First-principles data

With r2SCAN+rVV10 with HSE06 band edges, we obtain for I4/mcm Ta2Si(101) on Pnma GeSe(100) (remark: this method failed a lab check: a barrier's change between two metals on one substrate) an E<sub>c</sub> − E<sub>F</sub> at the interface of 0.52 eV and an E<sub>F</sub> − E<sub>v</sub> at the interface of 0.81 eV. With HSE06, we obtain for Sb_Si substitutional impurity at the NiSi<sub>2</sub>(001)∥Si(001) interface (1.69×10¹⁴ per cm²) (remark: the Fermi level reaches a band edge; an idealized interface; the same calculation in r2SCAN failed its lab check) an electron SBH of -0.03 eV and a hole Schottky barrier height of 1.18 eV.